r²SCAN predicts that NaLiScF5 (C2/c, No. 15) has a Vzz at the Na nucleus of 1.53 ×10²¹ V/m², a (Vxx − Vyy)/Vzz at the Na site of 0.49, a size of the Na NMR quadrupolar coupling CQ of 3.85 MHz, a highest NQR transition frequency for Na of 2.00 MHz, a Vzz at the Li nucleus of 0.056 ×10²¹ V/m² and a (Vxx − Vyy)/Vzz at the Li site of 0.36.